First-principles data

1. RbPbI3 [Pnma], (010) surface, 4.7 Å film: DFT-PBEsol VBM depth below vacuum 5.98 eV
2. monoclinic ordered Zr0.5Ti0.5O2(100) surface [C2/m], film 10.3 angstroms in thickness: DFT-PBE surface energy per unit area 1.05 J/m2